Computed values

At the rev-vdW-DF2 level, the reaction Ti(N(CH3)2)2Cl2* → Ti(N(CH3)2)2Cl* + Cl* on Al-terminated Al3Ti(110) precovered with 17.9 Ti per nm² (1.4 nm² surface supercell) (remark: this method missed its lab check on clean surfaces' barriers; the surface itself rearranges; the program warned about an electronic state; the layer rearranges into a lower form than its reference) shows a change in apparent activation energy relative to the clean surface, both measured from the gas phase of -4.12 eV.

According to r2SCAN, Tl-doped InP (F-43m, 3.1×10²⁰ cm⁻³, 1.56% of In sites substituted) (without spin-orbit coupling, r2SCAN+rVV10 cell size and shape kept as before doping, periodically spaced neutral dopants) (remark: the same calculation in HSE06 missed its lab check) has a calculated energy gap change due to doping, between the band edges of host character of -0.032 eV.

According to r2SCAN+rVV10//rev-vdW-DF2, the reaction RhCp(CO)2* → Rh(cyclo[CCHCHCHCH])(CO)2* + H* on Rh(211) precovered with 7.9 NH per nm² (1.78 nm² cell) (remark: the same calculation in rev-vdW-DF2 missed its lab check on clean surfaces' barriers; an adsorbate's ring lies on the surface, and has nearly left its metal; the barrier may be too low, as DFT didn't follow the whole path; DFT didn't follow the whole path; the saddle is mainly another motion than the bond's breaking; the slab's lower magnetic state isn't used) has an activation barrier relative to the adsorbed reactant of 1.13 eV.

At the PBE0-D3(BJ) level, the gas-phase reaction In(NMe2)3 + NH3 → In(NH2)(NMe2)2 + HNMe2 (remark: not checked against measurements) shows a reaction entropy ΔS_r (298 K, 1 bar) of 52 J/(mol K).

According to RPBE on r2SCAN+rVV10 geometries, the Pt(111)/w-Al0.67Sc0.33N(0001)/Pt(111) capacitor in short circuit (8 cation planes thick, ordered alloy with zigzag chains of the rarer cation, fcc Pt strained to fit the film, abrupt single-domain model, with Ta in place of the metal of the electrode's first plane at its top interface) (remark: not checked against measurements; an electrode reconstructed) has a polarisation-induced change in mean electron barrier Δφ_n (both interfaces, up state minus down state) of 0.28 eV and an areal energy difference ΔE/A (polarised up minus polarised down) of 2.24 J/m^2.

According to HSE06 on r2SCAN geometries, an In atom (neighbours O at 2.03, 2.11, 2.11 and 2.12 Å; nearest metal Zn at 2.85 Å; 2.0 Å from the defect) at an O vacancy (charge +2; the missing O was bonded to 2 In, 1 Ga and 1 Zn; nearest metals In at 2.0 Å, Zn at 2.0 Å, In at 2.4 Å, Ga at 2.6 Å and Ga at 3.6 Å) in amorphous In-Ga-Zn oxide (In:Ga:Zn = 2:3:1) (remark: such values missed their lab check, which had only other elements; a learned potential made the glass) has a quadrupole coupling constant C_Q of ¹¹⁵In of -317 MHz and an asymmetry parameter of the nuclear quadrupole interaction of 0.61.

According to PBEsol ΔSCF on r2SCAN+rVV10 geometries, an F atom (bonded to Cl; F-Cl 1.66 Å) of intact adsorbed ClF3 on fluorinated m-HfO2(001) with 7.6 bridging F/nm² (adsorbed at a surface density of 0.95 × 10¹⁴ per cm²) (remark: not checked against measurements; one of several forms of this termination; the surface is metastable, as it has a lower form; at best metastable, as a reacted form is lower; less sure, as electrons probably drifted into a level that the hole pulls down) has a F 1s core-level shift relative to F bonded to Cl in gas-phase ClF3 (heavy-atom neighbor at 1.71 Å) of 0.24 eV.

At the HISS level, N substituting for O near the SiO2/GaN interfaces on both polar faces (2.0 Å from interface 2 into the amorphous SiO2, N-polar (000-1) GaN/SiO2 interface, site with 1 Ga + 1 Si neighbours) (remark: one site in one model; shallow levels aren't counted) shows a stable charge state at the VBM of GaN of 2 e and a most stable defect charge when the Fermi energy is at the bottom of the GaN conduction band of -1 e.

According to DD-PBE0 on HSE06 geometries, C_Al-Mg_Al in α-Al2O3 in R-3c (charge +1, spin 1/2, about C1 symmetry, nucleus: C with 3 O at 1.29 to 1.30 Å, part of the defect, 2.85 Å from the atom with the most spin) has an isotropic ¹³C hyperfine coupling constant of -0.07 MHz, a dipolar ¹³C hyperfine coupling constant T (A∥ = a_iso + 2T) of 0.86 MHz and an atomic spin population (Voronoi partitioning) of 0.000 electrons.

According to r2SCAN, a Zn atom (bonded to 4 O at 1.92 to 2.06 Å) in amorphous indium gallium zinc oxide with an atomic ratio of In:Ga:Zn = 2:1:3 (melt-quench model no. 7, without defects) (remark: such values missed their lab check; a learned potential made the glass) has a C_Q(⁶⁷Zn) of 24.2 MHz and an asymmetry parameter of the nuclear quadrupole interaction of 0.45.

According to r2SCAN, an O vacancy near the interface of SiO2 on the polar faces of 4H-SiC (3.5 Å into the amorphous SiO2 from interface 1, the Si face, (0001), of 4H-SiC against SiO2, total charge +1, reaction: Si-H-Si → Si-Si + H on a nearby anion) (remark: one path at one site in one model; the products have a lower arrangement; not checked against measurements) has a reverse activation energy of 1.51 eV and a reaction energy of 1.02 eV.

At the HSE06 on r2SCAN geometries level, an extra W atom in hydrogenated amorphous silicon nitride (SiN:H) with 20% H (mean over cells' lowest sites) (remark: not checked against measurements; the glass is a bond-switching model) shows an ε(2+/+) − E_v of 1.28 eV and an ε(+/0) − E_v of 2.17 eV.

At the r2SCAN+rVV10 level, the etch step *Al + *NH + HF(g) + NH3(g) → *Al-F + *NH-H + NH3(g) (HF splitting its H-F bond over Al and NH, with NH3 as the proton's relay) on NH2/H-terminated AlN(10-10) (one NH2 per surface Al, one H per surface N) (0.93 nm² supercell) shows an E_HOMO − E_vac of the slab before reaction of -5.28 eV and a lowest unoccupied level of the slab relative to the vacuum level before reaction of -1.13 eV.

According to RPBE, Ca at the Σ5 (310)[001] symmetric tilt grain boundary in bcc Mo (one solute atom per 0.78 nm²) (remark: the same calculation in r2SCAN missed its lab check) has an impurity segregation energy from substitutional solution in bulk molybdenum, energetically most favourable site (negative if bound) of -0.98 eV.

According to HSE06, an O vacancy with added 2 Cl near the interface of SiO2 on Si(001) (model 2) (at a depth of 0.8 Å in the Si from interface 1) (remark: one site in one model) has a total spin magnetization in charge state +2 of 0.00 Bohr magnetons.

At the LDA level, a rock-salt CaO supercell with 8 of its 16 Ca atoms replaced by Sr (single SQS, relaxed to zero stress) (remark: not checked against measurements) shows a mixing energy relative to 0.5 rock-salt CaO + 0.5 rock-salt SrO of 73.5 meV per formula unit.

At the HISS level, Mo on Si's site near the interface of amorphous SiO2 on monolayer MoS2 (6.9 Å into the amorphous SiO2 from interface 2, at a site bonded to 4 O) (remark: one site in one model; one charge is only metastable; includes a wider rearrangement of the stack; the same calculation in HSE06 missed its lab check) shows an energy separation from the monolayer MoS2 VBM up to the (0/-1) transition level of 4.09 eV.

According to HSE06, P on In's site in zinc-blende InP in F-43m (charge +1, spin 1/2, about C3v symmetry, nucleus: In with 4 P at 2.56 to 2.57 Å, 10.51 Å from the atom with the most spin, mean of 3 alike) (remark: its structure isn't quite that of the measured centre; the isotropic part lacks core polarization) has an A_iso(¹¹⁵In) of 23.3 MHz and a ¹¹⁵In anisotropic HF coupling A_aniso (A∥ = A_iso + 2A_aniso) of 0.96 MHz.

According to HSE06 + transition-state theory with r2SCAN prefactors, amorphous Ga2O3 containing one interstitial O2 molecule (void-adjacent site average) (remark: a learned potential made the glass; not checked against measurements; only 4 of 8 sites gave a value; it may sooner change its charge at most sites; a lower hop is often missed; one hop doesn't show how mobile it is) has a log10 of the lowest-barrier hop's rate per second, charge 0, O2 moving to another site, at 100 °C of -26.0, a log10 of the lowest-barrier hop's rate per second, charge 0, O2 moving to another site, at 250 °C of -15.1 and a log10 of the lowest-barrier hop's rate per second, charge 0, O2 moving to another site, at 400 °C of -9.1.

According to HSE06 on r2SCAN+rVV10 geometries, polar α-In2Se3-type monolayer In2Te3 covered with a monolayer of SnSe2 (30°-twisted 2×2-on-√3×√3 heterostructure, misfit strain in the polar layer, its tetrahedral side in contact, its dipole directed toward SnSe2) (remark: not checked against measurements; rough, as the gap is nearly or fully closed) has a calculated energy gap of 0.05 eV.

According to r2SCAN+rVV10 + transition-state theory with a kT/h prefactor, a regular Hf-O bond in the interfacial region of orthorhombic Hf0.5Zr0.5O2(100) on amorphous SiO2 (0.2 Å into the orthorhombic Hf0.5Zr0.5O2 from interface 1, total charge 0, reaction: among the atoms of Hf-O + HF, a step that breaks Zr-O, Hf-O, Hf-O, Hf-O, Si-O and F-H and forms Zr-O, Hf-O, Hf-O, Si-F and O-H) (remark: one path at one site in one model; a more direct path may be much lower; an end point may not be fully relaxed; the path dips below its end; not checked against measurements) has a log10 k_−1 (k_−1 in s⁻¹, reverse step, ZPE-corrected) at 125 °C of -5.0 and a log10 k_−1 (k_−1 in s⁻¹, reverse step, ZPE-corrected) at 400 °C of 2.5.

According to HSE06-D3(BJ)//r2SCAN+rVV10, the reaction Sb(CH3)3(g) → Sb(CH3)2* + CH3* (dissociative adsorption) at the two atoms of one dimer (bare Ge and bare Ge) on otherwise H-covered Ge(001)-2×1 (2.56 nm² cell) (remark: r2SCAN+rVV10 missed its lab check on barriers; one fragment hasn't reached its own site) has an energy barrier measured from the adsorbed state of 1.72 eV and an apparent barrier referenced to separated reactants of 0.02 eV.

At the r2SCAN+rVV10 level, Zn_5 on TiN(111):O, with O in all sites of the next N layer (lowest-energy 2D structure, lying flat) (remark: an idealized termination) shows a shortest intracluster Zn–Zn distance of 2.46 angstrom, a shortest distance to a surface O atom of 2.08 angstrom, a Q_Bader of the cluster of 1.72 e, a cluster-projected net spin moment, Hirshfeld scheme of 0.0 Bohr magnetons and a binding energy of the cluster to the surface, relative to the free cluster in the same frozen geometry (positive if bound) of 4.59 eV.

According to r2SCAN+rVV10, the Si_Sb defect in stibnite Sb2S3 in Pnma (4c Wyckoff site, 5 S neighbors, mean distance 2.70 Å) has a QTAIM charge of the Si atom with the defect in the +1 charge state of 2.65 e and a QTAIM charge of the Si atom with the defect in the -1 charge state of 1.23 e.

According to DD-PBE0 on HSE06 geometries, Ca_Y-Zr_Y in cubic Y2O3 in Ia-3 (defect charge -1, S = 1/2, Y positions (6 × O, d_avg = 2.28 Å) and (6 × O, d_avg = 2.28 Å), ~C1 point symmetry) has a total spin-up minus spin-down population of the Ca atoms of 0.00 electrons, a total spin-up minus spin-down population of the O atoms of 0.40 electrons, a total spin-up minus spin-down population of the Y atoms of 0.36 electrons and a total spin-up minus spin-down population of the Zr atoms of 0.23 electrons.

At the HSE06 on r2SCAN+rVV10 geometries level, wurtzite AlN with Y on 33.3% of the cation sites ((0001) film at +1% biaxial strain, one quasi-random Al32Y16N48 cell, lowest unconstrained path found for polarization reversal in 48 formula units) shows a calculated energy gap (at the transition state) of 3.72 eV.

According to LAK on r2SCAN geometries, an O atom (bonded to 1 Ga and 3 Zn; 3.14 Å from the defect) at interstitial H (charge -1; as a hydroxyl; nearest metals Ga at 2.4 Å, Zn at 2.4 Å, Zn at 2.8 Å, Zn at 3.0 Å and Zn at 3.1 Å) in amorphous gallium zinc oxide with an atomic Ga:Zn ratio of 1:5 (remark: such values missed their lab check; a learned potential made the glass; metals trap two of the electrons, and in HSE06 such forms are almost never as stable as charge +1; includes a lasting rearrangement of the glass) has a C_Q (e²qQ/h) of ¹⁷O of -0.89 MHz.

At the DD-r2SCAN level, Mn on Ti's site in anatase TiO2 in I41/amd (net spin 4 μB at charge -1 and 5 μB at charge -2) shows an offset ΔQ of the potential energy curve minima for charge states -1 and -2 of 2.36 amu^½ Å and a largest shift in atomic position between the relaxed -1 and -2 charge states of 0.28 angstrom.

At the r2SCAN+rVV10 level, polar orthorhombic (Pca21) HfO2 with Gd on 6.25% of the cation sites and compensating vacancies on 1.56% of the O sites (epitaxially strained to the (001) plane of the polar phase at -2% biaxial strain, in its own lowest-energy orientation, single Hf30Gd2O63 SQS) (remark: not checked against measurements) shows an energy difference from the polar Pca2_1 film, E − E_film(Pca2_1) of -24.3 meV per formula unit.

According to ωB97M-V//ωB97X-D3(BJ), the gas-phase protolysis MoO2(acac)2 + (CH3)3CNH2 → MoO2((CH3)3CNH)(acac) + Hacac (Hacac: acetylacetone (enol), acac: acetylacetonate) (remark: this method missed its lab check on transition metals' reaction enthalpies) has an enthalpy of reaction at 298 K of 60.3 kJ/mol, a molar Gibbs energy change on reaction at 100 °C and a pressure of 1 bar of 53.0 kJ/mol, a molar Gibbs energy change on reaction at 200 °C and a pressure of 1 bar of 51.4 kJ/mol, a molar Gibbs energy change on reaction at 300 °C and a pressure of 1 bar of 50.0 kJ/mol and a molar Gibbs energy change on reaction at 400 °C and a pressure of 1 bar of 48.6 kJ/mol.

At the r2SCAN + T-matrix and Boltzmann transport level, Mo on In's site in wurtzite InN in P63mc (charge +3, no free-carrier scattering, 1e20 defects/cm³, averaged over directions) (remark: this method missed its lab check on dopants that give free carriers; the defect's scattering is probably a little low; the change in the bonds probably reaches beyond the atoms calculated) shows a drop in κ_lat at T = 300 K of 55 % and an additional thermal resistivity at 300 K of 10 m K/kW.

According to r2SCAN with HSE06 band edges, the Br_F defect in orthorhombic YF3 (Wyckoff position 4c, coordinated by 3 Y and 8 F at 2.63 Å on average) (remark: a further charge may be stable; the carriers may be the host's own; a charge may not be stable) has an upper limit of the stable charge-state range of 4 e and a lowest stable charge state q of -4 e.